Simulation summary

DFT-PBEsol predicts that tetragonal Mn2CoPt2Ni (P4mm) (remark: not the ground state) has a volume of 13.0 A^3/atom. DFT-PBEsol predicts that simple cubic Si (+1.5% (001) biaxial strain) (remark: doubtful: the k-mesh, or the interpolation on it, may be too coarse) has a mass density of 2.844 g cm⁻³, a mean nearest-neighbor separation of 2.512 Å, a minimum first-shell distance around Si of 2.512 Å and an out-of-plane strain normal to (001) of -0.216 %. As measured, unstrained Si (Fd-3m) has a density of 2.33 g/cm³ (bulk). hybrid DFT (HSE06) predicts that trigonal Pb4Mg2Se5Te (P-3m1) (-1.2% (11-20) biaxial strain) has a volume of 26.9 A^3/atom. DFT (LDA) predicts that tetragonal Sc2Ni9Ga (P4/mmm) (-2.4% (001) biaxial strain) has a calculated VBM–CBM gap of 0.00 eV. DFT (LDA) gives cubic IrRuZnGa (F-43m) (-2% (110) biaxial strain) a DOS near EF (about ±0.2 eV) of 0.910 states/eV per atom and a Fermi velocity averaged over the Fermi surface of 4.422 10⁵ m/s. MACE-MPA-0 (machine-learned potential) predicts that CoNi5 (Cmmm) has a Hill shear modulus of 103.5 GPa, a polycrystalline Young's modulus (Hill) of 268.2 GPa, a Poisson's ratio (Hill) of 0.295, a speed of sound (longitudinal, polycrystalline) of 6.323 km s⁻¹, an isotropic aggregate VS of 3.409 km s⁻¹ and a θD from elastic constants of 510.2 K. hybrid DFT (HSE06) predicts that YFe2Ge2 (I4/mmm) has a formation energy per atom of -0.52 eV atom⁻¹. LAK predicts that HfAgGe2 (P4/nmm) has a volume of 18.6 A^3/atom. MVS gives cubic TiRuAl2 (F-43m) (+2.25% (111) biaxial strain) a hole effective mass mh* harmonically averaged over directions of 0.621 m0. PBEsol+DMFT predicts that hexagonal NbCrPt6 (P-6m2) has a long-time d-shell moment in the paramagnet (maximum over sites) of 3.742 Bohr magnetons and a largest unscreened (instantaneous) d-shell local moment of 3.943 Bohr magnetons. PBEsol+DMFT predicts that tetragonal Ni4InSn2Sb (I4/mmm) has a long-time d-shell moment in the paramagnet (maximum over sites) of 0.079 Bohr magnetons, a largest unscreened (instantaneous) d-shell local moment of 0.944 Bohr magnetons and a quasiparticle mass renormalisation of 1.226. revTPSS predicts that alpha-WB (I41/amd) (at 10 GPa) has a DOS near EF (about ±0.2 eV) of 0.291 states/eV per atom. hybrid DFT (HSE06) gives monoclinic BeHgZnCdS4 (Cm) a calculated direct band gap of 2.246 eV and a hole effective mass mh* harmonically averaged over directions of 0.424 m0. DFT (LDA) predicts that Nb3WTe2S2Se4 (Pm) has a DOS near EF (about ±0.4 eV) of 0.650 states/eV per atom. MS-PBEl gives tetragonal MnGe2 (I4/mcm) a magnetic moment per atom of 0.59 μ_B/atom. PET-OMat-S (machine-learned potential) gives NiGe (P63/mmc) a formation energy per atom of -0.27 eV atom⁻¹.